- In3GaSbAs3 [Amm2]: HSE06 computed smallest valence-to-conduction band gap at the same k-point 0.375 eV